Task: estimate the GGA-PBEsol result for a Mg_{Ti} center in TiAgZn₆ (space group P4/mmm) (1 in 4).
Answer: density of states within about 0.4 eV of the Fermi level 0.362 states/eV per atom